DFT (r2SCAN) run on orthorhombic La2Pd2Ge [Immm, no. 71] finished: unscreened Drude ħω_p = 2.53 eV, lowest bare plasma energy over all polarisations = 2.22 eV, energy of the lowest-lying plasmon = 12.07 eV, opaque-surface solar absorptance α_sol = 48 %, visible light transmittance of a 10 nm film = 25 %, width of the hyperbolic region = 0.00 eV